Simulation summary

GaSnSb in P-3m1, #164, +3% uniaxial deformation along [1-100] by DFT (PBEsol) → DOS within ~0.2 eV of E_F 0.052 states/eV per atom, energy relative to the unstrained structure 5.069 meV per atom, uniaxial stress σ (positive in tension) 1.762 GPa
Hf2Ta2C3N in Pmmm, #47 by BEEF-vdW → DOS within ~0.2 eV of E_F 0.224 states/eV per atom